CdZn₅Se₅Te (Cm, no. 8), neutral zinc vacancy defect (site 3 of 5), 36-atom cell, from the pure elements by PBEsol → formation enthalpy 2.97 eV
2H-SnS₂ (P3̄m1, no. 164), 2D sheet, 2 layers by revTPSS → CBM depth below vacuum 5.19 eV; vs experiment: SnS2 (P-3m1): electron affinity 4.16 eV (single crystal, 300 K, slight surface contamination, possible band bending, XPS and IPES)
HfZr2N3 (I4/mmm) by PBE → average DOS within approximately ±0.2 eV of the Fermi level 0.317 states/eV per atom
TiO2-II (Pbcn), (100) surface, 6.8 Å film by PET-OMat-S (machine-learned potential) → surface energy σ 1.06 J/m²; vs experiment: TiO2 (rutile, P42/mnm): mean surface energy 2.2 J/m² (anhydrous surface)